Formula	Symmetry	expt.	Functional	Result
BiGa2P	I-42d	-	Boltzmann equation in r2SCAN+rVV10	wave-like tunneling fraction of the lattice thermal conductivity at 300 K from the Boltzmann transport equation with r2SCAN 0.62 %; κ_lat anisotropy (most conductive over least conductive direction) at T = 300 K in r2SCAN with a dispersion correction 1.22; minimum over directions of the lattice thermal conductivity (LTC) at 300 K using r²SCAN with a dispersion correction 10.78 W/m·K; average frequency-normalised phonon broadening at 300 K from r2SCAN including dispersion interactions 0.5 %; mean κ_lat at T = 300 K obtained by solving the phonon Boltzmann equation with r2SCAN force constants 12.32 W/m·K
olivine-type Mg2Se4Si	-	-	Boltzmann equation in r2SCAN+rVV10	wave-like tunneling fraction of the lattice thermal conductivity at 300 K from the Boltzmann transport equation with r2SCAN 7.00 %; κL anisotropy (max/min) at 300 K from the r²SCAN phonon BTE 1.97; lattice contribution to the thermal conductivity along the least conducting axis at 300 K, calculated by solving the BTE with the r²SCAN functional 2.32 W/m·K; r2SCAN BTE mode-averaged phonon linewidth normalized by frequency at 300 K 1.80 %; average lattice thermal conductivity at 300 K (r2SCAN+rVV10) 3.3 W/m·K
Ag2GeMgS4	I-4	-	Boltzmann equation in r2SCAN	wave-like tunneling fraction of the lattice thermal conductivity at 300 K from the Boltzmann transport equation with r2SCAN 22.36 %; κL anisotropy (max/min) at 300 K from the r²SCAN phonon BTE 1.18; lattice contribution to the thermal conductivity along the least conducting axis at 300 K, calculated by solving the BTE with the r²SCAN functional 0.59 W/m·K; r2SCAN BTE mode-averaged phonon linewidth normalized by frequency at 300 K 5.13 %; mean κ_lat at T = 300 K obtained by solving the phonon Boltzmann equation with r2SCAN force constants 0.67 W/m·K
CdSe3Zn2	Cc	-	Boltzmann equation in r2SCAN	wave-like tunneling fraction of the lattice thermal conductivity at 300 K from the Boltzmann transport equation with r2SCAN 2.49 %; κL anisotropy (max/min) at 300 K from the r²SCAN phonon BTE 1.15; lattice contribution to the thermal conductivity along the least conducting axis at 300 K, calculated by solving the BTE with the r²SCAN functional 5.72 W/m·K; r2SCAN BTE mode-averaged phonon linewidth normalized by frequency at 300 K 1.49 %; average lattice thermal conductivity at 300 K (r2SCAN) 6.17 W/m·K
C2KO6Sc	R-3	-	Boltzmann equation in r2SCAN	wave-like tunneling fraction of the lattice thermal conductivity at 300 K from the Boltzmann transport equation with r2SCAN 20.44 %; κL anisotropy (max/min) at 300 K from the r²SCAN phonon BTE 3.15; lattice contribution to the thermal conductivity along the least conducting axis at 300 K, calculated by solving the BTE with the r²SCAN functional 0.79 W/m·K; r2SCAN BTE mode-averaged phonon linewidth normalized by frequency at 300 K 5.75 %; average lattice thermal conductivity at 300 K (r2SCAN) 1.92 W/m·K
GeSc4Te4	C2/m	-	Boltzmann equation in r2SCAN+rVV10	wave-like tunneling fraction of the lattice thermal conductivity at 300 K from the Boltzmann transport equation with r2SCAN 2.30 %; r2SCAN BTE mode-averaged phonon linewidth normalized by frequency at 300 K 1.02 %
MgO5Zr2	Cmcm	-	Boltzmann equation in r2SCAN	wave-like tunneling fraction of the lattice thermal conductivity at 300 K from the Boltzmann transport equation with r2SCAN 4.74 %; κL anisotropy (max/min) at 300 K from the r²SCAN phonon BTE 1.27; lattice contribution to the thermal conductivity along the least conducting axis at 300 K, calculated by solving the BTE with the r²SCAN functional 8.12 W/m·K; mean relative phonon linewidth at 300 K (r2SCAN) 2.6 %; mean κ_lat at T = 300 K obtained by solving the phonon Boltzmann equation with r2SCAN force constants 9.52 W/m·K
stannite Cu2CdSiTe4	I-42m	-	Boltzmann equation in r2SCAN	wave-like tunneling fraction of the lattice thermal conductivity at 300 K from the Boltzmann transport equation with r2SCAN 1.96 %; κL anisotropy (max/min) at 300 K from the r²SCAN phonon BTE 1.28; lattice contribution to the thermal conductivity along the least conducting axis at 300 K, calculated by solving the BTE with the r²SCAN functional 4.12 W/m·K; r2SCAN BTE mode-averaged phonon linewidth normalized by frequency at 300 K 1.50 %; mean κ_lat at T = 300 K obtained by solving the phonon Boltzmann equation with r2SCAN force constants 4.89 W/m·K
Mg4Se3S	R3m	-	Boltzmann equation in r2SCAN+rVV10	wave-like tunneling fraction of the lattice thermal conductivity at 300 K from the Boltzmann transport equation with r2SCAN 1.03 %; κL anisotropy (max/min) at 300 K from the r²SCAN phonon BTE 1.49; lattice contribution to the thermal conductivity along the least conducting axis at 300 K, calculated by solving the BTE with the r²SCAN functional 12.17 W/m·K; r2SCAN BTE mode-averaged phonon linewidth normalized by frequency at 300 K 0.73 %; average lattice thermal conductivity at 300 K (r2SCAN+rVV10) 16.2 W/m·K
BCNa	P6_3/mmc	-	Boltzmann equation in r2SCAN	wave-like tunneling fraction of the lattice thermal conductivity at 300 K from the Boltzmann transport equation with r2SCAN 0.00 %; κL anisotropy (max/min) at 300 K from the r²SCAN phonon BTE 4.32; lattice contribution to the thermal conductivity along the least conducting axis at 300 K, calculated by solving the BTE with the r²SCAN functional 26.53 W/m·K; mean relative phonon linewidth at 300 K (r2SCAN) 0.6 %; average lattice thermal conductivity at 300 K (r2SCAN) 85.23 W/m·K
InOSc2	Cmcm	-	Boltzmann equation in r2SCAN	wave-like tunneling fraction of the lattice thermal conductivity at 300 K from the Boltzmann transport equation with r2SCAN 1.25 %; r2SCAN BTE mode-averaged phonon linewidth normalized by frequency at 300 K 0.97 %
ordered MoTe0.5Se1.5	P3m1	-	Boltzmann equation in r2SCAN+rVV10	wave-like tunneling fraction of the lattice thermal conductivity at 300 K from the Boltzmann transport equation with r2SCAN 0.16 %; κL anisotropy (max/min) at 300 K from the r²SCAN phonon BTE 22.22; minimum over directions of the lattice thermal conductivity (LTC) at 300 K using r²SCAN with a dispersion correction 1.74 W/m·K; average frequency-normalised phonon broadening at 300 K from r2SCAN including dispersion interactions 0.3 %; mean κ_lat at T = 300 K obtained by solving the phonon Boltzmann equation with r2SCAN force constants 26.30 W/m·K
Ca4O6Pd	R-3c	-	Boltzmann equation in r2SCAN	wave-like tunneling fraction of the lattice thermal conductivity at 300 K from the Boltzmann transport equation with r2SCAN 13.84 %; κL anisotropy (max/min) at 300 K from the r²SCAN phonon BTE 1.57; lattice contribution to the thermal conductivity along the least conducting axis at 300 K, calculated by solving the BTE with the r²SCAN functional 3.46 W/m·K; r2SCAN BTE mode-averaged phonon linewidth normalized by frequency at 300 K 2.05 %; mean κ_lat at T = 300 K obtained by solving the phonon Boltzmann equation with r2SCAN force constants 4.13 W/m·K
zinc-blende GaP	-	thermal conductivity 75.2 W/(m K) (300 K)	Boltzmann equation in r2SCAN+rVV10	wave-like tunneling fraction of the lattice thermal conductivity at 300 K from the Boltzmann transport equation with r2SCAN 0.41 %; κL anisotropy (max/min) at 300 K from the r²SCAN phonon BTE 1.00; lattice contribution to the thermal conductivity along the least conducting axis at 300 K, calculated by solving the BTE with the r²SCAN functional 106.37 W/m·K; r2SCAN BTE mode-averaged phonon linewidth normalized by frequency at 300 K 0.52 %; mean κ_lat at T = 300 K obtained by solving the phonon Boltzmann equation with r2SCAN force constants 106.37 W/m·K
eitelite C2MgNa2O6	-	-	Boltzmann equation in r2SCAN	wave-like tunneling fraction of the lattice thermal conductivity at 300 K from the Boltzmann transport equation with r2SCAN 16.07 %; κL anisotropy (max/min) at 300 K from the r²SCAN phonon BTE 1.34; lattice thermal conductivity along the least conductive direction at 300 K (r2SCAN) 2.62 W/m·K; r2SCAN BTE mode-averaged phonon linewidth normalized by frequency at 300 K 3.65 %; mean κ_lat at T = 300 K obtained by solving the phonon Boltzmann equation with r2SCAN force constants 3.22 W/m·K
BaCaP2Sr	Cmc2_1	-	Boltzmann equation in r2SCAN+rVV10	wave-like tunneling fraction of the lattice thermal conductivity at 300 K from the Boltzmann transport equation with r2SCAN 5.89 %; κL anisotropy (max/min) at 300 K from the r²SCAN phonon BTE 1.36; lattice contribution to the thermal conductivity along the least conducting axis at 300 K, calculated by solving the BTE with the r²SCAN functional 1.68 W/m·K; r2SCAN BTE mode-averaged phonon linewidth normalized by frequency at 300 K 2.10 %; average lattice thermal conductivity at 300 K (r2SCAN+rVV10) 1.99 W/m·K